Relaxed structures from a DFT study of Ru(C2H5)Cp(CO)2 adsorbed on Ru(10-15) precovered with 8.9 CO per nm²

They can include metastable forms and reference structures, such as a clean host or a free molecule. Learned potentials proposed many of the starting structures, and made any amorphous part.

A slab (C24H10O17Ru101), relaxed in rev-vdW-DF2 with the first 50 atoms held:
152
Lattice="14.2115 0 0 -6.4626 11.9131 0 0 0 27.5" pbc="T T F"
Ru 7.378 0.919 6
Ru 6.086 3.301 6
Ru 4.793 5.684 6
Ru 3.501 8.067 6
Ru 2.208 10.449 6
Ru 0.273 0.148 6.134
Ru -1.02 2.53 6.134
Ru -2.312 4.913 6.134
Ru -3.605 7.296 6.134
Ru -4.897 9.678 6.134
Ru 4.793 1.058 6.803
Ru 3.501 3.441 6.803
Ru 2.208 5.824 6.803
Ru 0.916 8.206 6.803
Ru -0.377 10.589 6.803
Ru 11.899 0.287 6.937
Ru 10.607 2.67 6.937
Ru 9.314 5.053 6.937
Ru 8.022 7.435 6.937
Ru 6.729 9.818 6.937
Ru 2.208 1.198 7.607
Ru 0.916 3.581 7.607
Ru -0.377 5.963 7.607
Ru -1.669 8.346 7.607
Ru -2.962 10.729 7.607
Ru 9.314 0.427 7.741
Ru 8.022 2.81 7.741
Ru 6.729 5.192 7.741
Ru 5.437 7.575 7.741
Ru 4.144 9.957 7.741
Ru -0.377 1.338 8.41
Ru -1.669 3.72 8.41
Ru -2.962 6.103 8.41
Ru -4.254 8.485 8.41
Ru -5.547 10.868 8.41
Ru 6.729 0.567 8.544
Ru 5.437 2.949 8.544
Ru 4.144 5.332 8.544
Ru 2.852 7.714 8.544
Ru 1.559 10.097 8.544
Ru 11.25 1.477 9.214
Ru 9.957 3.86 9.214
Ru 8.665 6.242 9.214
Ru 7.372 8.625 9.214
Ru 6.08 11.008 9.214
Ru 4.144 0.706 9.348
Ru 2.852 3.089 9.348
Ru 1.559 5.471 9.348
Ru 0.267 7.854 9.348
Ru -1.026 10.237 9.348
Ru 8.663 1.61 9.991
Ru 7.355 3.991 9.991
Ru 6.074 6.373 9.98
Ru 4.777 8.744 9.996
Ru 3.461 11.147 9.98
Ru 0.258 3.211 10.123
Ru -1.027 5.619 10.145
Ru -2.306 8.002 10.143
Ru 1.571 0.853 10.151
Ru -3.607 10.388 10.154
Ru 6.057 1.759 10.791
Ru 4.769 4.122 10.798
Ru 3.486 6.514 10.788
Ru 2.223 8.897 10.813
Ru 0.881 11.275 10.777
Ru 13.177 0.984 10.933
Ru 11.876 3.353 10.947
Ru 10.601 5.748 10.894
Ru 9.298 8.126 10.948
Ru 8.022 10.522 10.928
Ru 3.476 1.863 11.647
Ru 2.157 4.228 11.598
Ru 0.899 6.63 11.624
Ru -1.705 11.414 11.596
Ru 10.591 1.177 11.703
Ru 9.3 3.501 11.664
Ru 8.005 5.891 11.651
Ru 6.742 8.244 11.667
Ru -0.409 9.033 11.669
Ru 5.421 10.636 11.667
Ru 0.934 1.985 12.409
Ru -0.458 4.369 12.366
Ru -1.751 6.806 12.385
Ru -3.012 9.17 12.366
Ru 7.998 1.275 12.515
Ru 6.719 3.643 12.526
Ru 5.437 6.014 12.508
Ru 4.213 8.407 12.522
Ru -4.359 11.532 12.47
Ru 2.877 10.839 12.572
Ru 12.541 2.263 13.241
Ru 9.874 6.886 13.221
Ru 8.604 9.334 13.241
Ru 7.278 11.567 13.179
C 4.558 11.771 13.215
Ru 11.168 4.525 13.264
C 8.938 4.858 13.32
Ru 5.45 1.407 13.358
Ru 4.178 3.74 13.351
Ru 2.881 6.195 13.373
Ru 1.705 8.657 13.378
C 6.469 9.505 13.388
Ru 0.346 10.942 13.351
C 1.081 5.436 13.531
C -0.237 8.318 13.601
O 11.727 0.206 14.214
O 8.102 4.417 14.151
O 5.554 9.113 14.172
C 0.401 1.216 14.311
C 8.551 1.599 14.318
O 0.274 4.986 14.339
O -0.971 7.662 14.324
C -3.888 10.373 14.289
C 5.856 6.255 14.357
O -2.812 9.808 14.504
C 1.943 10.391 14.602
H 3.278 1.077 14.721
C -3.088 6.023 14.687
C 8.898 7.553 14.736
C 5.443 2.945 14.753
C 11.424 3.328 14.803
C 2.92 7.649 14.803
C 6.055 0.147 14.87
O -0.308 2.075 14.916
C 3.402 4.903 14.879
Ru -5.275 11.421 15.27
O 8.842 1.746 15.419
O 6.043 6.377 15.486
C 2.93 0.781 15.726
O 2.349 10.638 15.683
O 5.88 3.162 15.825
O -2.771 6.229 15.793
O 8.532 7.418 15.838
O 11.344 3.066 15.938
O 3.282 7.886 15.892
O 5.996 0.045 16.04
O 3.286 4.858 16.045
H 7.029 9.152 16.059
H 3.659 0.087 16.156
H 1.946 2.675 16.185
H 6.084 11.659 16.229
C 7.568 9.998 16.469
C 2.699 1.989 16.597
C 7.056 11.321 16.58
H 3.641 2.55 16.692
H -4.678 9.116 17.136
C -5.333 9.978 17.058
C 0.299 0.214 17.211
H 0.205 1.274 17.424
C -5.048 11.28 17.529
H 2.402 1.741 17.625
H -4.139 11.577 18.041
